PbGe11 [P3m1] / GGA-PBEsol / D(E) averaged from about 0.4 eV below to about 0.4 eV above EF: 0.132 states/eV per atom
LaHgTe2 [R-3m] / SevenNet-0 (machine-learned potential) / elastic stiffness constant C11: 26.07 GPa / elastic stiffness constant C12: 18.20 GPa / elastic stiffness constant C13: 6.91 GPa / elastic stiffness constant C33: 15.84 GPa / elastic stiffness constant C44: -15.95 GPa
CaSO4 [F-43m], -2% uniaxial deformation along [111] / r²SCAN / me*: 0.71 m₀
MoSn2S3Se3 [P3m1] / rev-vdW-DF2 (remark: doubtful) / D(E) averaged from about 0.2 eV below to about 0.2 eV above EF: 0.244 states/eV per atom